Computed values

Al₂GaPAs₂ (Imm2, No. 44), -3% (100) biaxial strain / GGA-PBEsol (remark: without LO-TO splitting) / highest optical phonon frequency at Γ 454 cm^-1
NbZnAgO₄ (I4̄, No. 82), -0.75% (001) biaxial strain / SG4 / average electron effective mass 0.61 mₑ
1T-TaSe2 (P-3m1) / r2SCAN-L (remark: doubtful: it includes the strain energy of another functional's geometry) / E_f -0.85 eV/atom
In₂Sc₂As₃F₃ (C2, No. 5) / LAK (remark: doubtful: it includes the strain energy of another functional's geometry) / E_f -1.91 eV/atom
GaMo₂C MAX phase, -1.6% strain applied along the [0001] axis / LDA+SOC / calculated energy gap 0.00 eV; vs lab value: unstrained GaMo2C (MAX phase, P63/mmc): band gap = 0 eV (a metal, no gap)
LiSrTeF (P4/nmm, No. 129) / HSE06 / calculated Eg^dir 3.402 eV
Sn₂CdMgO₄ (Cmmm, No. 65) / vdW-DF-cx / D(E) averaged from about 0.2 eV below to about 0.2 eV above EF 0.184 states/eV per atom
Pt₂Ti₅Ta (P4̄m2, No. 115) / GGA-PBEsol / E_f -0.66 eV/atom
Al₂In₄P₅As (P3m1, No. 156), +1.6% (0001) biaxial strain / GFN1-xTB (tight binding) / volume per atom 25.1 Å^3/atom
barium hexafluorosilicate (R3̄, No. 148) / RPA@r2SCAN / E_f -3.74 eV/atom; vs lab value: BaSiF6 (R-3m): formation enthalpy = -677.42 kcal/mol
InSbS (C2/m) / HSE06+D3(BJ) / average electron effective mass 0.18 mₑ
Al₄B₂N₂As₃P (P1, No. 1), under an applied pressure of 15 GPa / PET-OMAD-S (machine-learned potential) / volume per atom 13.3 Å^3/atom